- AuHg [P63/mmc]: DFT-PBE elastic constant C13 46.15 GPa, elastic constant C33 161.4 GPa, elastic constant C44 16.22 GPa, ħω_p (directional average) 6.206 eV, Drude ħω_p (ab-plane component) 6.492 eV, free-carrier plasma energy in the c direction 5.590 eV
- NbWCN [Pmm2], -4.5% equibiaxial strain in (010), other strain components zero: DFT-PBEsol lowest zone-center optical phonon frequency (negative if imaginary) 222.9 cm-1
- WS2 [P63/mmc], -0.75% uniaxial strain along [1-100]: DFT (LDA) (remark: doubtful) conduction-band effective mass 0.48 m0
- half-Heusler LuAuSn, at a pressure of 1 GPa: DFT-PBE (remark: without LO-TO splitting) maximum zone-center phonon frequency (no LO-TO splitting) 138 cm-1